First-principles data

Compound, Symmetry, System, Method, Remark, Isotropic hfcc for ¹⁹⁵Pt [MHz]
wurtzite zinc(II) oxide, P6₃mc, "Pt-for-Zn substitution, charge +2, spin 1, about C3v symmetry, nucleus: Pt with 5 O at 2.00 to 2.03 Å, part of the defect and with the most spin", DD-PBE0 on HSE06 geometries, "transition-metal guests' couplings missed their lab check; the ground state is unsure; much of the isotropic part may be the PAW potential's error; the orbital term is left out, and may be large", -1207
α-quartz SiO2, P3221, "Pt on Si's site, charge +1, spin 1/2, about C2 symmetry, nucleus: Pt with 4 O at 1.83 to 1.89 Å, part of the defect and with the most spin", DD-PBE0 on HSE06 geometries, "transition-metal guests' couplings missed their lab check; the ground state is unsure; much of the isotropic part may be the PAW potential's error; the orbital term is left out, and may be large", -1414